Computed values

formula, symmetry, system, method, remark, result
ZrGa7Cu8O16, "P1, triclinic", -, r²SCAN, -, calculated density 5.79 g/cc; decomposition energy ΔEd (compound minus competing phases) 240 meV atom⁻¹; cohesive energy of the solid 4.62 eV/atom; total density of states (TDOS) at EF 0.05 per eV per atom
Al2MnO4 spinel, -, O(i) defect, r2SCAN+U, -, Eb of one added O atom -1.35 eV; volume change on inserting one O atom 1.9 Å^3; Δμ_tot of the cell upon incorporation of a single O atom 0.00 μ_B
C6H18B10O2(101), "P-1, triclinic", -, r2SCAN+rVV10, -, γ_surf 0.11 J m⁻²
ZrTi2O, Cmmm, (021) surface, r²SCAN, -, adsorption energy E_ads of F at the r2SCAN level -3.028 eV
Be8Ge7SiAs4P12, "P1, triclinic", -, r2SCANh, -, ΔEf -0.34 eV/atom
MgBa2Br6, "P2_1/c, monoclinic", -, r2SCAN+rVV10, -, bulk modulus B0 25 GPa
Ru2VGe, Fm-3m, (110) surface, r²SCAN, "on (110), with the saddle 0.29 eV below the gas", energy barrier for dissociating gaseous H2O on the surface (r²SCAN) 0.00 eV
Pt3Ni7, "Pmm2, orthorhombic", -, r²SCAN, -, calculated density 13.58 g/cc; decomposition energy ΔEd (compound minus competing phases) 70 meV atom⁻¹; cohesive energy of the solid 4.99 eV/atom; total density of states (TDOS) at EF 1.07 per eV per atom